Task: estimate the r2SCAN result for Sc7Zr [No. 25].
Answer: elastic constant (C44) 37.8 GPa, elastic constant (C55) 36.3 GPa and elastic constant (C66) 37.3 GPa

Task: estimate the r2SCAN result for Cs2Mo3O10 [No. 15].
Answer: mean Bader charge (Cs) 0.93 e, mean Bader charge (Mo) 2.75 e and mean Bader charge (O) -1.01 e